Calculated properties

Compound	Space group	Case	Theory	Result
ordered WS0.75Se1.25	Pm	-1.6% (001) biaxial strain	rev-vdW-DF2	computed energy band gap 0.9 eV
BaSrSbI	R3m	-	PBEsol+D3(BJ)	orientationally averaged effective hole mass (harmonic average) 0.483 mₑ
Mo2Co5Ni	Amm2	-	GGA-PBEsol	ρ 10.17 g cm⁻³; nearest-neighbor distance averaged over all atoms 2.464 Å; lattice constant a 4.040 Å; lattice constant b 5.064 Å; unit cell dimension c 8.700 Å; ⟨dNN⟩ (Ni site, 12-fold coordination) 2.504 Å
NaBaCdSb	P4/nmm	-	PET-OMat-S (machine-learned potential)	minimum optical phonon frequency ω_min at the Γ point (imaginary modes negative) 17.77 1/cm